Computed values

*RhH(PF3)4 → *Rh(PF3)4 + *H on the Al/Rh-terminated RhAl(110) facet by rev-vdW-DF2 (remark: this method missed its lab check; further bonds break past the saddle) -> barrier height from the adsorbed reactant to the transition state 0.23 eV, Ea,app (from the gas-phase reactant) -0.34 eV